## CuAu-ordered GaAlN2, -1.5% uniaxial strain along [001]
revTPSS results
ΔE vs. the undeformed cell: 1.263 meV/atom
longitudinal stress in uniaxial tension (+) or compression (−): -2.288 GPa

## tetragonal Ba2WCrO6 (I4/mmm)
r²SCAN results
maximum site-projected spin moment: 3.570 Bohr magnetons

## rhombohedral Ge9Si (R3m), +1% uniaxial strain along [11-20]
LDA results
V/N: 22.0 A^3/atom

## trigonal ZrMoN2 (P-3m1)
WC results
V/N: 11.0 A^3/atom